Computed values

ZB gallium arsenide, As on the Ga site paired with Te at the As position (As_Ga–Te_As), charge 0, spin 1/2, about C3v symmetry, nucleus: As with 3 As at 2.51 Å, part of the defect and with the most spin by DD-PBE0 on HSE06 geometries (remark: the isotropic part lacks core polarization) => isotropic ⁷⁵As hyperfine coupling a 908 MHz, axial ⁷⁵As hyperfine coupling b (A∥ = a + 2b) 115 MHz